{"formula": "O vacancy near the interface between monoclinic HfO2(001) and amorphous SiO2, HfO2 on top", "case": "0.5 Å into the monoclinic HfO2 from interface 2, at a site bonded to 2 Hf + 1 Si", "xc": "HSE06", "remark": "one site in one model; this method missed its lab check", "A_iso(177Hf) of the atom with the highest spin population, q = -1 [MHz]": 30.9}